Task: estimate the r2SCAN result for Sc3Pd4Zn (R-3m) (remark: metallic, and in good metals electrons carry most of the heat).
Answer: ratio of bulk to shear moduli (K/G) 5.31, P-wave velocity VP 4.51 km/s, shear sound velocity 1.75 km/s, Debye velocity 1.98 km/s, Debye temperature TD 231 K and amorphous limit of the lattice thermal conductivity 0.68 W m⁻¹ K⁻¹

Q: What does r2SCAN give for BaNbF7 (P21/m)?
A: The ratio of bulk to shear moduli (K/G) is 1.93, the P-wave velocity VP is 4.07 km/s, the shear sound velocity is 2.26 km/s, the Debye velocity is 2.51 km/s, the Debye temperature TD is 307 K and the amorphous limit of the lattice thermal conductivity is 0.80 W m⁻¹ K⁻¹.

Task: estimate the r2SCAN result for BaGeB2S6 (P1).
Answer: ratio of bulk to shear moduli (K/G) 1.65, P-wave velocity VP 4.97 km/s, shear sound velocity 2.88 km/s, Debye velocity 3.20 km/s, Debye temperature TD 351 K and amorphous limit of the lattice thermal conductivity 0.81 W m⁻¹ K⁻¹

Task: estimate the r2SCAN result for Ca5YIn6 (Immm) (remark: metallic, and in good metals electrons carry most of the heat).
Answer: ratio of bulk to shear moduli (K/G) 1.78, P-wave velocity VP 3.87 km/s, shear sound velocity 2.19 km/s, Debye velocity 2.44 km/s, Debye temperature TD 239 K and amorphous limit of the lattice thermal conductivity 0.50 W m⁻¹ K⁻¹

Q: What does r2SCAN give for BaPt4In6 (I-42m) (remark: metallic, and in good metals electrons carry most of the heat)?
A: The ratio of bulk to shear moduli (K/G) is 1.94, the P-wave velocity VP is 3.96 km/s, the shear sound velocity is 2.19 km/s, the Debye velocity is 2.44 km/s, the Debye temperature TD is 255 K and the amorphous limit of the lattice thermal conductivity is 0.57 W m⁻¹ K⁻¹.

Task: estimate the r2SCAN result for Hf5Sn2C3 (R-3m) (remark: metallic, and in good metals electrons carry most of the heat).
Answer: ratio of bulk to shear moduli (K/G) 1.44, P-wave velocity VP 5.12 km/s, shear sound velocity 3.07 km/s, Debye velocity 3.40 km/s, Debye temperature TD 399 K and amorphous limit of the lattice thermal conductivity 0.97 W m⁻¹ K⁻¹

Task: estimate the r2SCAN+rVV10 result for HgZnSe2 (Cm).
Answer: ratio of bulk to shear moduli (K/G) 3.04, P-wave velocity VP 3.53 km/s, shear sound velocity 1.69 km/s, Debye velocity 1.90 km/s, Debye temperature TD 192 K and amorphous limit of the lattice thermal conductivity 0.44 W m⁻¹ K⁻¹

Task: estimate the r2SCAN result for Sr2Ag2SeSF2 (P4mm).
Answer: ratio of bulk to shear moduli (K/G) 2.05, P-wave velocity VP 4.21 km/s, shear sound velocity 2.29 km/s, Debye velocity 2.56 km/s, Debye temperature TD 283 K and amorphous limit of the lattice thermal conductivity 0.68 W m⁻¹ K⁻¹